Computed values

Q: What does r2SCAN on HSE06 geometries give for Cl on C's site next to interstitial H in 4H-SiC (P63mc) (4H polytype, charge +1, spin 1/2, on the quasi-cubic site of C, about C1 symmetry, nucleus: Si with 4 C at 1.87 to 1.90 Å, 3.31 Å from the atom with the most spin)?
A: The local spin population from Voronoi analysis is 0.019 electrons.

Task: estimate the scalar-relativistic r2SCAN result for the tellurium–gold neutral-atom pair in isolation (lowest electronic state found, interaction energy divided by the bare nuclear Coulomb repulsion) (remark: not checked against measurements).
Answer: interatomic screening function at 0.4 Å separation 0.0595, interatomic screening function at 0.45 Å separation 0.0467, interatomic screening function at 0.5 Å separation 0.0376, interatomic screening function at 0.6 Å separation 0.0253, interatomic screening function at 0.7 Å separation 0.0171 and interatomic screening function at 0.8 Å separation 0.0117

Task: estimate the ωB97X-D3(BJ) result for gaseous InF2⁺ (singlet, cation of: indium difluoride).
Answer: distance from central In to ligand F 1.845 Å and ∠F–In–F 180 °

Q: What does r2SCAN+rVV10//rev-vdW-DF2 give for Si(CH₃)₂(CHCH₂)* dissociation into Si(CH₃)(CHCH₂)* and CH₃* on Cu(111) (remark: not checked against measurements)?
A: The reaction energy E_rxn, non-interacting separate adsorbates is 0.80 eV.

Q: What does optB88-vdW//rev-vdW-DF2 give for the reaction CHCO* → CH* + CO* on Ru(10-11) (remark: not checked against measurements)?
A: The reaction energy E_rxn, non-interacting separate adsorbates is -1.20 eV.

Q: What does ωB97M-V//ωB97X-D3(BJ) give for the gas-phase dissociative electron attachment e⁻ + Ru(acac)2 → Ru(acac)⁻ + acac (acac: acetylacetonato) (remark: not checked against measurements)?
A: The minimum energy thermochemically required for the reaction at 0 K is 3.88 eV.

Q: What does rev-vdW-DF2 give for a layer of adsorbed CH3C(NCH3)2 on the Al/Co-terminated CoAl(110) slab (1.6 nm² cell, Me-amd: N,N'-dimethylacetamidinate)?
A: The Φ at 0.6 adsorbates per nm² is 4.21 eV, the mean Bader partial charge summed over each adsorbate, at 0.6 adsorbates per square nanometer is -0.46 e, the Φ at 1.9 adsorbates per nm² is 3.31 eV, the mean Bader partial charge summed over each adsorbate, at 1.9 adsorbates per square nanometer is -0.53 e, the Φ at 2.5 adsorbates per nm² is 2.99 eV and the mean Bader partial charge summed over each adsorbate, at 2.5 adsorbates per square nanometer is -0.56 e.

Q: What does RPBE//rev-vdW-DF2 give for the reaction SiFI3* → SiI3* + F* on Si-terminated PtSi(011) (axes b < a < c) (remark: a pose with a barely broken bond is lower; the path may rise further; only an estimate, as no saddle converged; further bonds break past the saddle; the reactant is unbound in this method, so this means little)?
A: The intrinsic activation energy of the surface step, from the adsorbed reactant is 0.30 eV.